Simulation summary

Within HSE06 hybrid DFT, Ti3MoN2 (110) (No. 12) (film 11.3 angstroms in thickness) is found to have an electronic density of states near the Fermi level (within about 0.2 eV) of 0.442 states/eV per atom.
The (100) surface of LaBi3 (I4/mmm) (9.4 Å film) was studied in DFT (PBEsol), where its electronic density of states near the Fermi level (within about 0.2 eV) equals 0.666 states/eV per atom.
Within DFT-LDA, W3Mo2Ni (010) (No. 38) (film 9.7 angstroms in thickness) is found to have an electronic density of states near the Fermi level (within about 0.2 eV) of 0.944 states/eV per atom.
Within rVV10, GeTe (R-3m) is found to have an electronic density of states near the Fermi level (within about 0.2 eV) of 0.060 states/eV per atom.
VAu3 (0001) (No. 194) (film 9.2 angstroms in thickness) was studied in r2SCAN meta-GGA (remark: not the ground state), where its electronic density of states near the Fermi level (within about 0.2 eV) equals 0.705 states/eV per atom, its DOS spin polarization near EF equals 48.34 % and its maximum local spin moment equals 2.610 μB.
Within r2SCAN meta-GGA, GdRhSi (110) (No. 62) (film 3.7 angstroms in thickness) is found to have an electronic density of states near the Fermi level (within about 0.2 eV) of 0.523 states/eV per atom, a DOS spin polarization near EF of 13.01 % and a maximum local spin moment of 6.956 μB.
Within DFT (PBEsol), the (110) surface of CrFe2Al (P4/mmm) (5.9 Å film) (remark: doubtful) is found to have an electronic density of states near the Fermi level (within about 0.2 eV) of 1.030 states/eV per atom, a DOS spin polarization near EF of -49.74 % and a maximum local spin moment of 1.014 μB.
Within OFR2, ScRuNiZn (110) (No. 216) (film 4.3 angstroms in thickness) is found to have an electronic density of states near the Fermi level (within about 0.2 eV) of 1.017 states/eV per atom.
LaRuSn3 (100) (No. 107) (film 4.7 angstroms in thickness) was studied in r2SCAN meta-GGA (remark: doubtful), where its electronic density of states near the Fermi level (within about 0.2 eV) equals 0.510 states/eV per atom.
ZrAl2Si (No. 139) was studied in MS-PBEl, where its electronic density of states near the Fermi level (within about 0.2 eV) equals 0.410 states/eV per atom and its average Fermi velocity equals 5.270 10⁵ m/s.
CaLaCo4P4 (101) (No. 123) (film 14.2 angstroms in thickness) was studied in rMS-RPBEl, where its electronic density of states near the Fermi level (within about 0.2 eV) equals 0.498 states/eV per atom, its DOS spin polarization near EF equals 18.06 % and its maximum local spin moment equals 0.742 μB.
Ge2Te3 (No. 162) was studied in r2SCAN+rVV10, where its electronic density of states near the Fermi level (within about 0.2 eV) equals 0.354 states/eV per atom.
Within vdW-DF-cx, the (110) surface plane of vanadium(II) sulfide (VS) (No. 62) (film 4.1 angstroms in thickness) is found to have an electronic density of states near the Fermi level (within about 0.2 eV) of 0.596 states/eV per atom.
Pt3Sn4 (No. 12) was studied in WC, where its electronic density of states near the Fermi level (within about 0.2 eV) equals 0.322 states/eV per atom.
Within r2SCAN meta-GGA, Cr8Ru (110) (No. 139) (film 12.1 angstroms in thickness) is found to have an electronic density of states near the Fermi level (within about 0.2 eV) of 1.059 states/eV per atom.
Within DFT (PBEsol), Ti2Co2NiSi4 (No. 164) is found to have an electronic density of states near the Fermi level (within about 0.2 eV) of 0.514 states/eV per atom.
An ultrathin sheet of Zr3TaS8 (No. 166) (1-layer-thick film) was studied in rVV10, where its electronic density of states near the Fermi level (within about 0.2 eV) equals 0.422 states/eV per atom.
Zr2TiN (100) (No. 71) (film 8.2 angstroms in thickness) was studied in r2SCAN meta-GGA, where its electronic density of states near the Fermi level (within about 0.2 eV) equals 0.928 states/eV per atom.
Within HSE06 hybrid DFT, the (110) surface of HfIrCoIn (F-43m) (4.5 Å film) (remark: doubtful) is found to have an electronic density of states near the Fermi level (within about 0.2 eV) of 0.399 states/eV per atom.
marcasite-type cobalt diselenide (010) (film 8.6 angstroms in thickness) was studied in r2SCAN meta-GGA, where its electronic density of states near the Fermi level (within about 0.2 eV) equals 0.626 states/eV per atom.
Pd4In3Al (110) (No. 123) (film 11.1 angstroms in thickness) was studied in r2SCAN meta-GGA, where its electronic density of states near the Fermi level (within about 0.2 eV) equals 0.363 states/eV per atom.
MgYAu2 (110) (No. 123) (film 4.8 angstroms in thickness) was studied in DFT-LDA (remark: doubtful), where its electronic density of states near the Fermi level (within about 0.2 eV) equals 0.812 states/eV per atom.
Within HSE06 hybrid DFT, Ag5In4 (No. 2) is found to have an electronic density of states near the Fermi level (within about 0.2 eV) of 0.281 states/eV per atom.
Within r2SCAN+SOC, TaAu5 (10-10) (No. 189) (film 4.3 angstroms in thickness) is found to have an electronic density of states near the Fermi level (within about 0.2 eV) of 1.061 states/eV per atom.